Simulation summary

compound  symmetry  case  measured  method  remark  result
tetragonal BeGeN2  I-42d, tetragonal  (1 0 2) slab  -  DFT (r2SCAN)  -  surface energy 2.44 J/m2
Li2CuVSe2S2  Cmm2  -  -  DFT (r2SCAN)  -  lattice thermal conductivity in its best direction at 300 K by the Boltzmann equation in r2SCAN 10.19 W/(m K)
rhombohedral MgGa2As2  R-3m, rhombohedral  (10-14) slab  -  DFT (r2SCAN)  -  work function 4.02 eV
triclinic WMo7O24  P1, triclinic  -  -  r²SCAN+U  -  density 4.82 g/cm³; energy above competing phases 2 meV/atom
NaLi2Ti4O8  P-4m2  -  -  DFT (r2SCAN)  -  density 4.09 g/cm³; energy above competing phases 93 meV/atom; cohesive energy 5.90 eV/atom; states at Fermi level 0.23 per eV per atom
Ti3O4F  Cmcm  (001) surface  -  DFT (PBEsol)  -  surface energy 0.51 J/m2
cubic strontium aluminum niobate  Fm-3m, cubic  gap: G0W0, wavelength: 193, period: 100, width: 30, height: 150  -  Meep, on r²SCAN with the gap of G0W0 from r²SCAN  -  wire-grid extinction ratio at 193 nm 37.2 dB; wire-grid transmittance at 193 nm 13 %
monoclinic Ag4Ni2TeO7  C2, monoclinic  -  -  r²SCAN+U  -  largest atomic moment 1.68 μB; magnetisation 0.00 T; size of the spin polarisation at Fermi level 0.00 %; lead of parallel spins over the best other order -4 meV per magnetic atom
hexagonal LiBe2NbO4  P6_3/mmc, hexagonal  -  -  TASK  -  computed excess of the least direct gap over the band gap in TASK 0.18 eV
BaPd2As2  P4/mmm  (113) surface  -  DFT (r2SCAN)  -  surface energy 0.71 J/m2
SiC2  R-3m  temperature: 900, bands: hse06, carriers: holes, doping: 19  -  perturbation theory (r²SCAN)  -  electronic permittivity, as AMSET was given it 7.3
monoclinic PbPd3O8  Pm, monoclinic  -  -  DFT (r2SCAN)  -  volume 12.8 Å³/atom
monoclinic CuSc3O5  C2/c, monoclinic  -  -  r²SCAN+U  -  bulk modulus 166 GPa
tetragonal K2(NO3)(N3)  P-42_1m, tetragonal  -  -  hybrid DFT (HSE06)  -  computed band gap 3.33 eV
TiTaRu4AlSi  P4/mmm  temperature: 300  -  DFT (r2SCAN)  without scattering by electrons  lattice thermal conductivity in its best direction at 300 K by the Boltzmann equation in r2SCAN 19.89 W/(m K); mean lattice thermal conductivity with one isotope of each element at 300 K by the Boltzmann equation in r2SCAN 21.52 W/(m K); lattice thermal conductivity along a at 300 K by the Boltzmann equation in r2SCAN 19.89 W/(m K); lattice thermal conductivity along b at 300 K by the Boltzmann equation in r2SCAN 19.89 W/(m K); lattice thermal conductivity along c at 300 K by the Boltzmann equation in r2SCAN 16.83 W/(m K)
monoclinic LuMgHgAuS4  P2/m, monoclinic  -  -  HSEsol  -  formation energy -1.16 eV/atom
cubic Ga4Sb3As  P-43m, cubic  -  GaAs0.25Sb0.75 (alloy, F-43m): band gap = 0.68 eV (polycrystal, 300 K, optical)  hybrid DFT (HSE06)  -  computed least direct gap 0.71 eV
triclinic GaSe3  P-1, triclinic  temperature: 900, bands: hse06, carriers: holes, doping: 19  -  perturbation theory (r²SCAN)  -  electronic permittivity, as AMSET was given it 6.8
MgSi2P2Cl2  R-3m  -  -  r²SCAN+rVV10  -  volume 21.4 Å³/atom
triclinic TlInF6  P1, triclinic  -  -  DFT (r2SCAN)  -  density 6.70 g/cm³; cohesive energy 3.58 eV/atom
orthorhombic Na2ThBr6  Pnnm, orthorhombic  -  -  r²SCAN+rVV10  -  shear modulus 6 GPa; Young's modulus 17 GPa
tetragonal Zr3Si2  P4/mbm, tetragonal  spin-orbit: if heavy  -  DFT (r2SCAN)  -  resistivity at 300 K of a square wire 8 nm wide in r2SCAN, with any correction for spin-orbit coupling 45.2 μΩ cm
tetragonal Y3Pd7Au2  I4/mmm, tetragonal  -  -  DFT (r2SCAN)  -  bulk modulus 135 GPa
monoclinic ZrSn7O16  P2/m, monoclinic  -  -  hybrid DFT (HSE06)  -  computed band gap 3.12 eV